formula	theory	remark	result
CH$_2$CCH* dissociation to CHCCH* + H* at the (110) surface of molybdenum	optB88-vdW//rev-vdW-DF2	the same calculation in rev-vdW-DF2 missed its lab check	intrinsic activation energy of the surface step, from the adsorbed reactant 0.81 eV
CH$_3$I* dissociation to CH$_3$* + I* at the (0001) surface of ruthenium	rev-vdW-DF2	this method missed its lab check	intrinsic activation energy of the surface step, from the adsorbed reactant 0.33 eV; saddle-point energy with respect to the gaseous reactant -0.96 eV